Computed values

Formula; Space group; Case; Method; Largest spin moment on one atom [μB]
cubic Fr2CuF6; Fm-3m, cubic; H_i⁰ center, 36-site supercell; r2SCAN; 0.674
orthorhombic Cs2LiMnO4; Cmc2_1, orthorhombic; -; r²SCAN+rVV10; 1.532